DFT results

BeCd₃S₂Te₂ (space group Pm) by HLE17 -> calculated band gap 1.2 eV
ordered In₀.₈Ga₀.₂P₀.₂Sb₀.₈ (space group Imm2) by DFT-LDA (remark: doubtful: it includes the strain energy of another functional's geometry) -> energy of formation -0.1 eV per atom
InScYN₃ (space group Imm2), +1.5% uniaxial deformation along [001], cell otherwise fixed by GGA-PBEsol -> hole mass (harmonic mean over directions) 0.521 m_e, energy relative to the unstrained cell 2.741 meV/atom, uniaxial stress, positive in tension 4.797 GPa
SnO2 (space group P21) by DD-RSH-CAM -> calculated band gap 5.7 eV [measured: SnO2 (rutile, P42/mnm): band gap = 3.7 eV]
iron monoboride (space group Pnma), all spins aligned parallel by DFT-LDA -> net moment 0.5 μB per atom [measured: FeB (Pnma): saturation moment per atom = 0.56 μB (extrapolated to 0 K)]
NiAg₂ (space group P-3m1) by r²SCAN -> refractive index at 589 nm 2.463, refractive index at 193 nm 1.144, extinction coefficient at 193 nm 1.475
ordered ZrS₁.₅Se₀.₂₅Te₀.₂₅ (space group P3m1) by r²SCAN+rVV10 -> density of states within about 0.4 eV of the Fermi level 0.231 states/eV per atom
SnCuPd₂ (space group P4/mmm) by RPA@r²SCAN (remark: doubtful: it includes the strain energy of another functional's geometry) -> energy of formation -0.4 eV per atom
ordered Sn₀.₅Si₃.₅Ge₃C (space group R3m) by PET-OMat-S (machine-learned potential) (remark: without LO-TO splitting) -> top optical phonon 722 cm⁻¹
GaMnNO (space group Pca2₁) by AK13 (remark: not the ground state; doubtful) -> refractive index at 589 nm 2.139
α-Pt₃Nb by MS-PBEl -> density of states within about 0.2 eV of the Fermi level 0.606 states/eV per atom
Sc2AgGa2 (space group P4/mbm) by GGA-PBEsol -> elastic constant C33 120.2 GPa, elastic constant C44 75.29 GPa, Poisson's ratio (Hill average) 0.247, longitudinal speed of sound in a polycrystal 5.229 km/s, transverse speed of sound in a polycrystal 3.029 km/s, elastic Debye temperature 379.5 K
ordered In₀.₂Al₀.₈P₀.₂Sb₀.₈ (space group R3m) by GGA-PBEsol -> volume 28 Å³ per atom
In₂Cu₂NiPdZr₂ (space group P-4m2) by DFT-LDA -> density of states within about 0.2 eV of the Fermi level 0.424 states/eV per atom
Ni₃PdGeSi₃ (space group R3), under uniaxial strain of +1% in the [11-20] direction by r²SCAN -> density of states within about 0.2 eV of the Fermi level 0.334 states/eV per atom, energy relative to the unstrained cell 0.394 meV/atom, uniaxial stress, positive in tension 0.953 GPa
Ba2MgSeO6 (space group Fm-3m), +2.4% biaxial strain in the (001) plane by MACE-MPA-0 (machine-learned potential) -> energy relative to the unstrained cell 7.141 meV/atom, mean in-plane stress, positive in tension 3.465 GPa
C₅H₁₀N₂O₇P₂ (space group P-1) by r²SCAN+D3(BJ) -> hole mass (harmonic mean over directions) 3.652 m_e
LaKSSe (space group R3m) by GGA-PBEsol -> bulk modulus 38 GPa
NiRhV₂ (space group P4/mmm) by HISS -> volume 12 Å³ per atom
Pd3Se2 (space group R32) by SevenNet-l3i5 (machine-learned potential) -> volume 20 Å³ per atom
GaZr₄Si (space group I422) by optPBE-vdW -> volume 20 Å³ per atom
Nb₂Hf₃Se₉Te (space group P3m1), keeping the Hf₃V₂Se₉Te lattice by r²SCAN -> density of states within about 0.4 eV of the Fermi level 0.318 states/eV per atom
B₂F₃I₃ (space group P-6), under 1 GPa by TASK -> calculated band gap 3.5 eV
Np₂KTe₆ (space group Immm) by DFT-LDA (remark: doubtful: the k-mesh, or the interpolation on it, may be too coarse) -> largest spin moment on one atom 3.268 μB